DFT results

compound  space group  case  theory  remark  result  measured
Mg3Cu2Zn2P4  P-3m1  Al substituting for Zn, 1 in 8  PET-OMat-S (machine-learned potential)  -  energy of substitution -0.1 eV  -
W6Ag  C2/m, No. 12  (110) slab, 8.1 Å film  HSE06  -  calculated Eg 0.0 eV  -
Mg2OS  Pmmn  Po substituting for S, 1 in 8  LDA  doubtful: it includes the strain energy of another functional's geometry  energy of substitution 3.2 eV  -
Ag3AuSb4Te4  Cm, No. 8  -  r²SCAN  -  formation enthalpy 0.0 eV per atom  -
Zn2SeTe  I-42d  (110) surface, 6.2 Å film  WC  -  conduction band minimum below the vacuum level 3.6 eV  -
Ca2Mg4Zn  -  slab cut parallel to the (0001) plane, about 15 Å thick (on the ordered crystal's own axes), with Cd for the outermost Mg  PBEsol  -  average nearest-neighbor distance 2.956 Å; vertical height h between the lowest and highest atoms 12.51 Å; distance from a substituted site to the nearest host atom in the film 3.014 Å  -
Fe7NiB4  Amm2  neutral Fe vacancy (site 2 of 5), 36-atom cell  r2SCAN+rVV10  -  density of states within about 0.4 eV of the Fermi energy 0.455 states/eV per atom; spin polarisation in the vicinity of the Fermi level -42.53 %; net spin magnetization integrated over the cell 47.68 Bohr magnetons; maximum atom-resolved spin moment 2.717 Bohr magnetons  -
Sb3Te2S  P-3m1, No. 164  neutral Te vacancy defect (site 1 of 2), 48-atom cell, from the pure elements  LDA  doubtful: it includes the strain energy of another functional's geometry  formation energy 2.1 eV  -
La3ScO  Pm-3m, No. 221  neutral La vacancy defect, 35-atom cell, from the pure elements  HSE06  doubtful: it includes the strain energy of another functional's geometry  formation energy 2.3 eV  -
WVS2Se2  P1  Bi substituting for S (site 4 of 4), 1 in 8  SevenNet-l3i5 (machine-learned potential)  doubtful: it includes the strain energy of another functional's geometry  energy of substitution 2.0 eV  -
Ca2PtAuN  P4/mmm, No. 123  neutral Pt vacancy defect, 30-atom cell  r²SCAN  -  avg. 1NN radial relaxation around the defect (+ outward, − inward) -0.007 Å; largest displacement of a host atom 0.102 Å  -
PdNb2Se2S4  C2/m, No. 12  -  r2SCAN+D3(BJ)  -  average distance between S and its 3 nearest neighbours 2.478 Å; average distance between Se and its 3 nearest neighbours 2.566 Å  -
Ca5Pd4Ag  P4/mmm, No. 123  (110) slab, 9.9 Å film  HSE06  -  E_vac − EF 2.9 eV  -
Ni3Cu  R-3m, No. 166  (11-20) slab, 7.4 Å film  HSE06  doubtful  E_vac − EF 4.1 eV  -
BaRh2GeP  I4mm  -  PBEsol  -  formation enthalpy -0.9 eV per atom  -
Ru5Pt4  I4/mmm, No. 139  (001) slab, 5.7 Å film  PBEsol  -  calculated Eg 0.0 eV  -
CaMgGe  Pnma  (100) surface, 14.8 Å film  MS-PBEl  -  calculated direct gap Eg,dir 0.360 eV  -
TaCrN  P31m, No. 157  -  SevenNet-0 (machine-learned potential)  -  lowest ω_opt(Γ) (< 0 if imaginary) 85.51 1/cm  -
Al12Si  Im-3, No. 204  (001) slab, 11.4 Å film  r²SCAN  -  surface energy γ 0.9 J m-2  -
PbCdSeTe  P1  neutral Te interstitial, 36-atom cell, from the pure elements  r2SCAN+rVV10  doubtful: it includes the strain energy of another functional's geometry  formation energy 0.4 eV  -
SrSnS2F  P4/nmm, No. 129  neutral Sr vacancy defect, 40-atom cell, from the pure elements  r²SCAN  doubtful  formation energy 8.6 eV  -
HfPtSe3Te  Cm, No. 8  free-standing 2D crystal, 2 layers  rVV10  doubtful  E_vac − EF 4.9 eV  -
La3RuIn  -  (10-10) film, about 13 Å thick (on the ordered crystal's own axes), with Lu for the outermost La  PBEsol  -  E_vac − EF 3.2 eV  -
Ag2SiS3  P21/c  Au substituting for Ag (3-fold site), 1 in 8  HSE06  -  calculated largest gap near EF 2.737 eV; calculated gap between the highest occupied and lowest unoccupied levels 2.737 eV  -
LiPdH  P4/mmm  -  PBEsol  -  atomic volume 10 Å³/atom  -
Co3PtCu3  R3m  (11-20) surface, 5.1 Å film  PBEsol  doubtful  spin polarisation in the vicinity of the Fermi level -57.27 %  -
PdPtSi2S6  Cm, No. 8  -  rev-vdW-DF2  -  median optical excitation energy 4.742 eV  -
YbZn2As2  P-3m1, No. 164  (11-20) slab, 6.2 Å film  PBEsol  -  E_vac − EF 3.8 eV  -
Mg2SiO4 (magnesium orthosilicate)  P-3m1, No. 164  Pd at the Si position, 1 in 6  HSE06  doubtful  calculated largest gap near EF 3.379 eV  undoped Mg2SiO4 (forsterite, Pnma): band gap = 7.8 eV
MgPtNiAl  F-43m, No. 216  (110) slab, 17.0 Å film  r2SCAN-L  doubtful: it includes the strain energy of another functional's geometry  surface energy γ 1.2 J m-2  -
MnZnF4  P2_1/c, No. 14  (010) slab, 7.2 Å film  PBEsol+DMFT  not the ground state  largest local d moment surviving at long times in the paramagnet 4.921 Bohr magnetons; maximum instantaneous local moment of a d shell 4.928 Bohr magnetons  -
Ge  P43212  Re substituting for Ge (site 1 of 2), 1 in 48  r²SCAN  -  net spin magnetization integrated over the cell 1 Bohr magnetons; maximum atom-resolved spin moment 0.738 Bohr magnetons  -